Calculated properties

Q: What does TASK on r²SCAN geometries give for antimony-doped R3m InGaZnO<sub>4</sub> with a dopant concentration of 1.4×10²¹ cm⁻³ (11.1% of the zinc sites) (crystalline, Ga and Zn in distinct layers, ordered neutral dopants, lattice constants fixed at pristine r2SCAN values, SOC neglected) (remark: not checked against measurements)?
A: The calculated band gap E<sub>g</sub> of the undoped host is 2.672 eV.

Q: What does HSE06 on r²SCAN geometries give for GaAs (space group F-43m) doped with 8.1×10²⁰ cm⁻³ O occupying 3.7% of the As sublattice (periodic charge-neutral doping, pristine r2SCAN lattice constants, SOC not included) (remark: not checked against measurements)?
A: The calculated band gap E<sub>g</sub> of the undoped host is 1.318 eV.

Q: What does HSE06 on r²SCAN geometries give for In-doped 3C-SiC (F-43m) with 6.25% of the C sites substituted (3.0×10²¹ cm⁻³) (periodic charge-neutral doping, pristine r2SCAN lattice constants, SOC not included) (remark: not checked against measurements)?
A: The calculated band gap E<sub>g</sub> of the undoped host is 2.223 eV.

Q: What does LAK on r²SCAN geometries give for fluorine-doped β-Ga<sub>2</sub>O<sub>3</sub> (C2/m) at a doping level of 6.3×10²⁰ cm⁻³ (1.11% of the oxygen sites) (uncharged dopants in a regular array, each next to 3 gallium atoms (1 in tetrahedral positions), r2SCAN lattice as before doping, mirror-only site symmetry, SOC ignored) (remark: not checked against measurements)?
A: The calculated band gap E<sub>g</sub> of the undoped host is 3.245 eV.

Task: estimate the LAK on r²SCAN geometries result for ZnO (P63mc) at a doping level of 1.2×10²¹ cm⁻³ (2.78% substitution of Zn by Sn) (periodic charge-neutral doping, pristine r2SCAN lattice constants, SOC not included) (remark: not checked against measurements).
Answer: calculated band gap E<sub>g</sub> of the undoped host 1.465 eV and calculated gap between occupied and unoccupied bands of the doped supercell at the sampled k-points 0.708 eV

Q: What does TASK on r²SCAN+rVV10 geometries give for 2H-WS2 (P63/mmc) with V on 4.17% of the W sites (7.7×10²⁰ cm⁻³) (bulk layered crystal, periodic array of neutral dopants, at the undoped r2SCAN+rVV10 lattice, no spin-orbit coupling) (remark: not checked against measurements)?
A: The calculated band gap E<sub>g</sub> of the undoped host is 1.374 eV.

Q: What does LAK on r²SCAN geometries give for heavily Ti-doped ZnO (P6₃mc) at a doping level of 8.8×10²⁰ cm⁻³ (2.08% of Zn replaced) (periodic charge-neutral doping, pristine r2SCAN lattice constants, SOC not included) (remark: not checked against measurements)?
A: The calculated band gap E<sub>g</sub> of the undoped host is 1.462 eV.

Q: What does HSE06 on r²SCAN geometries give for tungsten-doped R3m InGaZnO<sub>4</sub> with a dopant concentration of 3.1×10²¹ cm⁻³ (25% of the zinc sites) (crystalline, separate Ga and Zn layers, periodic dopants (q = 0, site sym. m), undoped r2SCAN cell, w/o SOC) (remark: not checked against measurements)?
A: The calculated band gap E<sub>g</sub> of the undoped host is 2.996 eV.